DFT results

Calculations on Ti3Ni4P4 in Immm with DFT-r2SCAN yield a calculated E_gap of 0.0 eV.
With DFT-HSE06, we obtain for Rb3CoO3 in P63/m a calculated E_gap of 3.2 eV.
Calculations on Cs2KTlF6 in Fm-3m with DFT-HSE06 yield a calculated E_gap of 5.8 eV.
With DFT-r2SCAN, we obtain for BaSrY4Cu2O10 in Pmc21 a calculated E_gap of 1.6 eV.
With GW (G0W0@r2SCAN), we obtain for GaAlSb2 in I-42d a calculated E_gap of 1.6 eV.
With DFT-HSE06, we obtain for ZnSO4 in Cmcm a calculated E_gap of 5.9 eV.
With r2SCAN+rVV10, we obtain for Pb2(HF2)F3 in Cmcm a calculated E_gap of 4.4 eV.
Calculations on Na2BaNpBr8 in P2/m with DFT-HSE06 yield a calculated E_gap of 2.1 eV.